- SrCaN₂H (P-1): HSE06 atomic volume 16.2 A^3/atom
- LiAg₂SbS₄ (I-4), under uniaxial strain of -0.5% in the [110] direction: PET-OMat-S (machine-learned potential) atomic volume 23.8 A^3/atom
- Mo₃In (Pm-3n): HSE06 atomic volume 16.2 A^3/atom
- LuFCl₂ (C2/c), 12 GPa: BLYP+D3 atomic volume 17.4 A^3/atom
- In₄AlPSb₄ (R3m): WC atomic volume 31.9 A^3/atom
- VTa₂Nb₂ (C2/m): PET-OMAD-S (machine-learned potential) atomic volume 16.7 A^3/atom
- Na₂TiCrS₄ (P2/m): r²SCAN atomic volume 18.3 A^3/atom
- Cd₃GeI₈ (R-3m), +1% equibiaxial strain in (0001): rVV10 atomic volume 37.2 A^3/atom